Computed values

| formula | space group | case | method | remark | result |
|---|---|---|---|---|---|
| NbMn2Fe intermetallic | P4/mmm | constrained to the NbRu2Fe lattice | PBEsol | - | average DOS within approximately ±0.2 eV of the Fermi level 1.428 states/eV per atom; Fermi-surface average of vF 2.388 10⁵ m/s; near-EF spin polarization 9.24 %; largest local magnetic moment (spin contribution) 2.295 Bohr magnetons; magnetocrystalline anisotropy energy density (positive for an easy axis) -0.061 MJ/m³; orbital magnetic moment μL of the most magnetic species 0.058 Bohr magnetons |
| MnCo3 intermetallic | P-6m2 | - | rVV10 | doubtful | average DOS within approximately ±0.2 eV of the Fermi level 1.379 states/eV per atom; Fermi-surface average of vF 2.630 10⁵ m/s; near-EF spin polarization 1.24 %; modulus of rigidity (Hill average) 114.6 GPa; isotropic Young's modulus in the Voigt–Reuss–Hill (VRH) scheme 291.5 GPa; elastic stiffness coefficient c11 378.9 GPa |